According to r2SCAN+rVV10, an O atom (in C4O4W; bonded to C, and to Ru of the surface; O-C 1.22 Å, O-surface Ru 2.27 Å) of reacted W(CO)6 (split into C4O4W (on Al and Ru) and 2 × CO (on Ru)) on clean RuAl(110) slab (coverage 1.00 per nm²) (remark: other products may be lower) has a height relative to the topmost heavy atom of the surface before adsorption of 2.2 angstrom.
At the r2SCAN+rVV10 level, an F atom (in F5Mo; bonded to Mo, and to Co of the surface; F-Mo 1.94 Å, F-surface Co 2.10 Å; one of 2 alike) of reacted MoF6 (split into F5Mo (on Co) and F (on Co)) on adsorbate-free Co (0001) facet (coverage 1.19 per nm²) (remark: other products may be lower) shows a height relative to the topmost heavy atom of the surface before adsorption of 2.2 angstrom.
At the r2SCAN+rVV10 level, a C atom (in C10H24MoN3; bonded to N and 3 C; C-N 1.44 Å, C-C 1.53 to 1.54 Å) of the adsorbed product of the step O-H* + Mo(NtBu)2(NMe2)2 → O-Mo(NtBu)2(NMe2)* + HNMe2 on monoclinic HfO2(-111) hydroxylated to 2.3 bridged and 2.3 terminal OH groups/nm² (coverage 0.76 per nm²) (remark: the product may have lower forms) shows a height relative to the topmost heavy atom of the surface before adsorption of 3.5 angstrom.
According to r2SCAN+rVV10, an F atom (bonded to Mo; F-Mo 1.84 Å; one of 2 alike) of intact adsorbed MoF6 on adsorbate-free Ir (111) facet (coverage 0.98 per nm²) (remark: partly dissociated, with a bond stretched by over 18%) has a height relative to the topmost heavy atom of the surface before adsorption of 3.0 angstrom.